Computed values

Mn2CoAl (space group F-43m), under biaxial strain of -3% in the (110) plane by hybrid DFT (HSE06) -> energy relative to the unstrained structure 23.61 meV atom⁻¹, mean biaxial stress (tension positive) -9.874 GPa
α-PbO2-type GeO2 (space group Pbcn), +3.6% shear strain between [001] and [010] by LAK -> energy relative to the unstrained structure 5.439 meV atom⁻¹, shear stress component 5.138 GPa
GeSb2Se4 (space group R-3m), under uniaxial strain of -1.5% in the [0001] direction by rVV10 -> energy relative to the unstrained structure 0.781 meV atom⁻¹, σ_uniaxial (tensile > 0) -0.642 GPa
MgTe (space group R-3m), -3% uniaxial strain along [11-20], other dimensions held by r2SCAN+D4 -> energy relative to the unstrained structure 5.408 meV atom⁻¹, σ_uniaxial (tensile > 0) -1.748 GPa
InSiS3 (space group P-31m), under biaxial strain of +1% in the (0001) plane by r2SCAN+D4 -> energy relative to the unstrained structure 2.205 meV atom⁻¹, mean biaxial stress (tension positive) 1.581 GPa
Sr2AlNbO6 (space group I4/m), +2.4% uniaxial strain along [110] by BEEF-vdW (remark: doubtful) -> energy relative to the unstrained structure 4.109 meV atom⁻¹, σ_uniaxial (tensile > 0) 4.502 GPa
moganite (silica) (space group C2/c), +1.5% biaxial (010) strain at constant perpendicular cell length by MACE-MPA-0 (machine-learned potential) -> energy relative to the unstrained structure 2.366 meV atom⁻¹, mean biaxial stress (tension positive) 2.097 GPa
RbCsMgBrCl3 (space group I4mm), under biaxial strain of +3% in the (001) plane by DFT-PBEsol -> energy relative to the unstrained structure 6.775 meV atom⁻¹, mean biaxial stress (tension positive) 1.164 GPa
IrRhPt10 (space group C2/m), +4.5% biaxial strain in the (001) plane, other dimensions held by PET-MAD-S 1.6 (machine-learned potential) -> energy relative to the unstrained structure 82.32 meV atom⁻¹, mean biaxial stress (tension positive) 17.64 GPa
chalcopyrite silver gallium sulfide (space group I-42d), under biaxial strain of +1.5% in the (110) plane by DFT (r2SCAN) -> energy relative to the unstrained structure 3.179 meV atom⁻¹, mean biaxial stress (tension positive) 1.569 GPa
clausthalite (lead selenide), under biaxial strain of -0.5% in the (110) plane by rev-vdW-DF2 -> energy relative to the unstrained structure 0.483 meV atom⁻¹, mean biaxial stress (tension positive) -0.490 GPa
KNaPb2Br6 (space group R3), +2.4% [1-100] uniaxial strain, lateral dimensions fixed by r2SCAN+rVV10 -> energy relative to the unstrained structure 1.770 meV atom⁻¹, σ_uniaxial (tensile > 0) 0.663 GPa
Sc2InN3 (space group I4/mmm), under biaxial strain of +2.25% in the (001) plane by DFT-PBEsol -> energy relative to the unstrained structure 12.78 meV atom⁻¹, mean biaxial stress (tension positive) 7.573 GPa
Sn5SSe3Te (space group R3m), under uniaxial strain of +0.75% in the [0001] direction by DFT (r2SCAN) -> energy relative to the unstrained structure 0.073 meV atom⁻¹, σ_uniaxial (tensile > 0) 0.163 GPa
In4P3Sb (space group Amm2), +1.5% biaxial (100) strain at constant perpendicular cell length by DFT (LDA) -> energy relative to the unstrained structure 5.490 meV atom⁻¹, mean biaxial stress (tension positive) 2.094 GPa
MgZnO2 (space group P4/mmm), under uniaxial strain of +0.5% in the [110] direction by rigid-ion Morse (force field) -> energy relative to the unstrained structure 0.172 meV atom⁻¹, σ_uniaxial (tensile > 0) 1.176 GPa
MgZrTeO6 (space group P312), +3% biaxial strain in the (11-20) plane by TM -> energy relative to the unstrained structure 10.59 meV atom⁻¹, mean biaxial stress (tension positive) 4.588 GPa
In3Ga2P4Sb (space group Cm), +2.25% shear strain between [100] and [010] by DFT (LDA) -> energy relative to the unstrained structure 1.120 meV atom⁻¹, shear stress component 0.656 GPa
Al2GeS (space group I-42d), under biaxial strain of -1.5% in the (110) plane by DFT (LDA) -> energy relative to the unstrained structure 4.380 meV atom⁻¹, mean biaxial stress (tension positive) -2.232 GPa
AgCNS (space group Pnnm), +1.5% biaxial (001) strain at constant perpendicular cell length by DFT (r2SCAN) -> energy relative to the unstrained structure 1.342 meV atom⁻¹, mean biaxial stress (tension positive) 0.674 GPa
SrO3 (space group Aea2), strained +4.5% in shear between [100] and [010] by MACE-MPA-0 (machine-learned potential) (remark: doubtful: it relaxed to a cell whose proportions differ from the given one's by over 8%) -> energy relative to the unstrained structure 2.646 meV atom⁻¹, shear stress component 1.268 GPa
InAl2B2As5 (space group R3m), +1.12% shear strain between [11-20] and [0001] by PET-OMat-S (machine-learned potential) -> energy relative to the unstrained structure 0.244 meV atom⁻¹, shear stress component 0.364 GPa
In3GaAl2N6 (space group P3m1), under biaxial strain of +1.2% in the (0001) plane by DFT-PBEsol -> energy relative to the unstrained structure 3.518 meV atom⁻¹, mean biaxial stress (tension positive) 3.532 GPa
CdZn3Se2Te2 (space group Cm), +3.6% biaxial (001) strain at constant perpendicular cell length by DFT (r2SCAN) -> energy relative to the unstrained structure 24.10 meV atom⁻¹, mean biaxial stress (tension positive) 3.651 GPa